r2SCAN gives TaRuCoZn [F$\bar{4}$3m] an E$_f$ of -0.29 eV/atom. PET-MAD-S 1.6 (machine-learned potential) predicts that KRhSSe [R3m] has an E$_f$ of -0.91 eV/atom. LDA predicts that TiRhPtIn [I$\bar{4}$m2] has an E$_f$ of -0.74 eV/atom. PBEsol predicts that Zn$_3$CdO$_2$SeS [P1] has an E$_f$ of -0.97 eV/atom.